First-principles data

We ran GGA-PBEsol on the (1 0 1) surface plane of Hf5NbFe4 (P4/mmm, #123) (thickness t = 9.2 Å) (remark: doubtful) and found that its specific surface energy is 2.81 J m⁻².
We ran HSE12s on the (0 1 0) surface plane of In2B2PAs3 (Cm, #8) (thickness t = 3.7 Å) (remark: doubtful: it includes the strain energy of another functional's geometry) and found that its specific surface energy is 0.21 J m⁻².
We ran PET-OMat-S (machine-learned potential) on the (0 0 1) surface plane of Fe2Pd5 (C2/c, #15) (thickness t = 10.5 Å) and found that its specific surface energy is 1.72 J m⁻².
We ran GGA-PBEsol on the (0 0 1) surface plane of Mn3CoSi (P2_13, #198) (thickness t = 9.0 Å) (remark: doubtful: the cells may be in different spin or electronic states, so their differences needn't come from the stated change) and found that its specific surface energy is 2.74 J m⁻².